niobium diboride (P6/mmm), Hf diffusion by exchange with a vacancy, Nb-site substitutional–vacancy pair, vacancy also on the Nb site by optB86b-vdW on r2SCAN geometries (remark: not checked against measurements) => solute-vacancy binding energy (positive if they attract) 0.02 eV
zirconium disilicide (Cmcm), Hf diffusion by exchange with a vacancy, replacing Zr, paired with a vacancy on the Zr sublattice, axis lengths c < a < b by optB86b-vdW on r2SCAN geometries (remark: not checked against measurements) => solute-vacancy binding energy (positive if they attract) 0.04 eV
ruthenium monosilicide (Pm-3m), Rh diffusion by exchange with a vacancy, Ru-site substitutional–vacancy pair, vacancy also on the Ru site by DFT-r2SCAN (remark: not checked against measurements) => solute-vacancy binding energy (positive if they attract) 0.22 eV
molybdenum disilicide (I4/mmm), Ir diffusion by exchange with a vacancy, Mo-site substitutional–vacancy pair, vacancy also on the Mo site by RPBE on r2SCAN geometries (remark: not checked against measurements; may not be converged with the cell's size) => solute-vacancy binding energy (positive if they attract) 0.31 eV
Ru2Al3 (I4/mmm), Sb diffusion by exchange with a vacancy, Al-site substitutional–vacancy pair, vacancy also on the Al site by RPBE on r2SCAN geometries (remark: not checked against measurements) => solute-vacancy binding energy (positive if they attract) 0.67 eV
platinum dialuminide (Fm-3m), Nb diffusion by exchange with a vacancy, Al-site substitutional–vacancy pair, vacancy also on the Al site by optB86b-vdW on r2SCAN geometries (remark: not checked against measurements) => solute-vacancy binding energy (positive if they attract) 0.11 eV
OsAl (Pm-3m), Au diffusion by exchange with a vacancy, Al-site substitutional–vacancy pair, vacancy also on the Al site by RPBE on r2SCAN geometries (remark: not checked against measurements; a lower, disordered structure isn't counted; in the lowest pair an atom of Os has filled the Al vacancy and left its own site empty) => solute-vacancy binding energy (positive if they attract) 0.64 eV
molybdenum monocarbide (P-6m2), Ca diffusion by exchange with a vacancy, Mo-site substitutional–vacancy pair, vacancy also on the Mo site by DFT-r2SCAN (remark: not checked against measurements; the host rearranges differently round the pair and the lone vacancy) => solute-vacancy binding energy (positive if they attract) 1.57 eV
ScAl (Pm-3m), Na diffusion by exchange with a vacancy, Al-site substitutional–vacancy pair, vacancy also on the Al site by DFT-r2SCAN (remark: not checked against measurements) => solute-vacancy binding energy (positive if they attract) -0.04 eV
TiSi (Pnma), Au migration by the vacancy mechanism, on Ti's site, paired with a vacancy of Ti, axes b < c < a by RPBE on r2SCAN geometries (remark: not checked against measurements) => solute-vacancy binding energy (positive if they attract) 0.49 eV
RuTi (Pm-3m), In diffusion by exchange with a vacancy, Ti-site substitutional–vacancy pair, vacancy also on the Ti site by RPBE on r2SCAN geometries (remark: not checked against measurements) => solute-vacancy binding energy (positive if they attract) -0.09 eV
divanadium nitride (P-31m), Ga diffusion by exchange with a vacancy, replacing vanadium, with a vanadium-site vacancy as its partner by PBEsol on r2SCAN geometries (remark: not checked against measurements) => solute-vacancy binding energy (positive if they attract) 0.38 eV
Ti2CN (I41/amd), Fe migration by the vacancy mechanism, an ordered alloy, on Ti's site, paired with a vacancy of Ti by optB86b-vdW on r2SCAN geometries (remark: not checked against measurements) => solute-vacancy binding energy (positive if they attract) 0.16 eV
IrAl (Pm-3m), Au migration by the vacancy mechanism, on Ir's site, paired with a vacancy of Ir by RPBE on r2SCAN geometries (remark: not checked against measurements) => solute-vacancy binding energy (positive if they attract) 0.00 eV
rhodium aluminide (Pm-3m), Au diffusion by exchange with a vacancy, Al-site substitutional–vacancy pair, vacancy also on the Al site by optB86b-vdW on r2SCAN geometries (remark: not checked against measurements) => solute-vacancy binding energy (positive if they attract) -0.10 eV
Ni2Al3 (P-3m1), Ag migration by the vacancy mechanism, on Al's site, paired with a vacancy of Al by RPBE on r2SCAN geometries (remark: not checked against measurements; the host rearranges differently round the pair and the lone vacancy; in the lowest pair an atom of Ni has filled the Al vacancy and left its own site empty) => solute-vacancy binding energy (positive if they attract) 0.19 eV